{"formula": "Al2STe2", "sg": "Imm2", "xc": "PBEsol", "volume [Å³/atom]": 28.3}
{"formula": "Ba3BrCl5", "sg": "Amm2", "xc": "r2SCAN", "lattice constant a [Å]": 4.696, "lattice constant b [Å]": 14.00, "lattice constant c [Å]": 8.368, "density [g/cm³]": 4.040, "mean distance to the nearest neighbour [Å]": 3.150}
{"formula": "Pb4S2SeTe", "sg": "I-42m", "xc": "MACE-MPA-0 (machine-learned potential)", "remark": "without LO-TO splitting", "highest zone-center phonon frequency [cm-1]": 189}
{"formula": "Fe3PbSi2", "sg": "P-6m2", "xc": "BEEF-vdW", "net magnetic moment [μB/atom]": 0.79}
{"formula": "ordered Sn0.25Si0.25Ge0.5", "sg": "R3m", "case": "-3% (0001) biaxial strain", "xc": "GFN1-xTB (tight binding)", "volume [Å³/atom]": 24.4}
{"formula": "Sr2SbBr", "sg": "R-3m", "xc": "PET-OMAD-S (machine-learned potential)", "formation energy [eV/atom]": -1.52}
{"formula": "NaSe2F2", "sg": "C2/m", "xc": "r2SCAN", "formation energy [eV/atom]": -1.39}
{"formula": "Co2NiAl", "sg": "P4/mmm", "case": "-3% axial strain along [110] at fixed cross-section", "xc": "r2SCAN+rVV10", "density of states within about 0.2 eV of the Fermi level [states/eV per atom]": 0.651, "mean Fermi velocity [10⁵ m/s]": 2.587, "spin polarisation near the Fermi level [%]": -65.42, "largest spin moment on one atom [μB]": 1.639}
{"formula": "P3O4Br", "sg": "P4/mmm", "xc": "r2SCAN", "volume [Å³/atom]": 12.4}
{"formula": "Tl3BiS4", "sg": "I4/mmm", "xc": "r2SCAN", "density of states within about 0.2 eV of the Fermi level [states/eV per atom]": 0.428}
{"formula": "NbVNi4", "sg": "Cmmm", "xc": "SG4", "remark": "doubtful: the cell and its end members may not have kept one structure", "energy of mixing from NbNi2 and VNi2 in the I4/mmm structure [meV/atom]": 17.46}
{"formula": "K2Cd2OSe2", "sg": "C2/m", "case": "+3% (010) biaxial strain", "xc": "evGW@r2SCAN", "calculated band gap [eV]": 2.72}
{"formula": "Ti4In3", "sg": "P6/mmm", "xc": "SCAN+rVV10", "volume [Å³/atom]": 18.6}
{"formula": "Ba2LuPO6", "sg": "Fm-3m", "xc": "PBEsol", "Poisson's ratio (Hill average)": 0.249, "longitudinal speed of sound in a polycrystal [km/s]": 6.310, "transverse speed of sound in a polycrystal [km/s]": 3.650, "elastic Debye temperature [K]": 520.8}
{"formula": "KLiCdS2", "sg": "P2/c", "xc": "PBEsol", "bulk modulus [GPa]": 15}
{"formula": "EuGe2", "sg": "I4/mmm", "xc": "r2SCAN", "remark": "without LO-TO splitting", "highest zone-center phonon frequency [cm-1]": 258}